r2SCAN meta-GGA gives YAg5Cl8 (I-4) a nearest neighbours (Ag–Cl) of 2.64 Å and a nearest neighbours (Y–Cl) of 2.67 Å.
r²SCAN+U shifted to the HSE06 gap gives FeRhF6 (R-3, No. 148) an onset of direct absorption at 1 per μm of 3.17 eV, a calculated onset above band gap of 0.10 eV, an onset of direct absorption at 10 per μm of 3.43 eV, a direct absorption at 589 nm of 0.00 per μm and an efficiency of an ideal solar cell 0.5 μm thick by direct absorption of 2.9 %.